{"formula": "gaseous ZnMe(CF3)", "xc": "PBE0-D3(BJ)", "shortest Zn-C distance (centre to ligand) [Å]": 1.913, "longest Zn-C distance (centre to ligand) [Å]": 1.982, "intrinsic atomic orbital charge on the central Zn [e]": 1.17, "Bader charge on the central Zn [e]": 0.87}
{"formula": "gaseous ZnEt2(thf)⁻", "case": "doublet, in loosely held pieces, anion of: diethyl(tetrahydrofuran)zinc", "xc": "ωB97X-D3(BJ)", "remark": "the ion is at best metastable", "shortest Zn-C distance [Å]": 2.033, "Zn-O distance [Å]": 4.875}
{"formula": "gaseous ZnEt2(CO)", "xc": "PBE0-D3(BJ)", "shortest Zn-C distance (centre to ligand) [Å]": 1.944, "longest Zn-C distance (centre to ligand) [Å]": 3.067, "intrinsic atomic orbital charge on the central Zn [e]": 1.16, "Bader charge on the central Zn [e]": 0.81}
{"formula": "gaseous ZnMe(CF3)⁻", "case": "doublet, anion of: methyl(trifluoromethyl)zinc", "xc": "ωB97X-D3(BJ)", "shortest Zn-C distance (center to ligand) [Å]": 2.032, "longest Zn-C distance (center to ligand) [Å]": 2.116, "C-Zn-C angle [degrees]": 119}
{"formula": "gaseous ZnEt2(thf)⁺", "case": "doublet, cation of: diethyl(tetrahydrofuran)zinc", "xc": "ωB97X-D3(BJ)", "shortest Zn-C distance (center to ligand) [Å]": 1.970, "longest Zn-C distance (center to ligand) [Å]": 2.217, "Zn-O distance [Å]": 1.968, "C-Zn-C angle [degrees]": 111, "smallest C-Zn-O angle [degrees]": 106, "largest C-Zn-O angle [degrees]": 143}
{"formula": "gaseous Zn(EtCp)⁻", "case": "singlet, in loosely held pieces, anion of: (ethylcyclopentadienyl)zinc", "xc": "ωB97X-D3(BJ)", "shortest Zn-C distance [Å]": 2.775}
{"formula": "gaseous Zn(allyl)⁺", "case": "singlet, cation of: (allyl)zinc", "xc": "ωB97X-D3(BJ)", "shortest Zn-C distance (center to ligand) [Å]": 2.068, "longest Zn-C distance (center to ligand) [Å]": 3.799}
{"formula": "gaseous ZnMe(nBu)⁺", "case": "doublet, cation of: butyl(methyl)zinc", "xc": "ωB97X-D3(BJ)", "shortest Zn-C distance (center to ligand) [Å]": 1.949, "longest Zn-C distance (center to ligand) [Å]": 2.190, "C-Zn-C angle [degrees]": 151}
{"formula": "gaseous ZnCpMe", "case": "name: (cyclopentadienyl)(methyl)zinc", "xc": "ωB97X-D3(BJ)", "shortest Zn-C distance (center to ligand) [Å]": 1.946, "longest Zn-C distance (center to ligand) [Å]": 2.276, "C-Zn-Cp angle [degrees]": 180}
{"formula": "gaseous Zn(allyl)2", "case": "name: bis(allyl)zinc", "xc": "ωB97X-D3(BJ)", "shortest Zn-C distance (center to ligand) [Å]": 1.958, "longest Zn-C distance (center to ligand) [Å]": 3.686, "allyl-Zn-allyl angle [degrees]": 134}
{"formula": "gaseous ZnMe(iPr)", "case": "name: isopropyl(methyl)zinc", "xc": "ωB97X-D3(BJ)", "shortest Zn-C distance (center to ligand) [Å]": 1.946, "longest Zn-C distance (center to ligand) [Å]": 1.963, "C-Zn-C angle [degrees]": 180}
{"formula": "gaseous Zn(EtCp)", "case": "name: (ethylcyclopentadienyl)zinc", "xc": "ωB97X-D3(BJ)", "shortest Zn-C distance (center to ligand) [Å]": 2.296, "longest Zn-C distance (center to ligand) [Å]": 2.308}
{"formula": "gaseous ZnEt2(NCMe)⁺", "case": "doublet, cation of: (acetonitrile)diethylzinc", "xc": "ωB97X-D3(BJ)", "shortest Zn-C distance (center to ligand) [Å]": 1.963, "longest Zn-C distance (center to ligand) [Å]": 2.239, "Zn-N distance [Å]": 2.000, "C-Zn-C angle [degrees]": 110, "smallest C-Zn-N angle [degrees]": 103, "largest C-Zn-N angle [degrees]": 147}